Calculations on a (100) slab of bismuth oxyselenide (Bi2O2Se) (I4/mmm, no. 139) (7.7 Å thin film) with PBE yield a theoretical min. direct gap of 1.434 eV.
Calculations on a (100) slab of NbScSi2 (Pmn2_1, no. 31) (3.7 Å thin film) with HSE06 (remark: doubtful: the step to a band edge, which was taken from another method's bands, may not hold here) yield a theoretical min. direct gap of 0.279 eV.
Calculations on Ni6PdMn (P4/mmm, no. 123) with PBEsol yield a density of states within about 0.4 eV of the Fermi energy of 1.420 states/eV per atom, a DOS spin polarization near E_F of -26.85 % and a maximum site-projected spin moment of 2.997 μB.
Calculations on a neutral As vacancy defect (VAs) (next to 3 Ga and 1 In) in Ga3InAs2Sb2 (Pm, no. 6) (supercell size: 32 atoms) with PBE+D3(BJ) yield a density of states within about 0.4 eV of the Fermi energy of 0.192 states/eV per atom.
With RPBE, we obtain for a (10-10) slab of Nb2TaN3 (R32, no. 155) (8.8 Å thin film) (remark: doubtful: it includes the strain energy of another functional's geometry) a surface energy per unit area of 2.7 J/m^2.
With PBEsol, we obtain for the (001) surface of Na2CdSnS4 (I-42m) (9.9 Å film) an electron affinity (EA) of 5.7 eV.
Calculations on the (010) surface of Zr3CN2 (Immm) (9.2 Å film) with PBEsol yield a mean nearest-neighbour distance of 2.201 Å, a vertical distance between the film's topmost and bottommost nuclei of 6.955 Å and a shortest nearest-neighbor distance of 2.106 Å.
Calculations on thallium hexachlorostannate (Tl2SnCl6) (Fm-3m, no. 225) with PET-OMAD-S (machine-learned potential) yield a ΔE_f of -1.0 eV atom⁻¹.